Computed values

At the r2SCANh level, LiAgTeBr₆ [R3] shows a calculated band gap of 3.17 eV.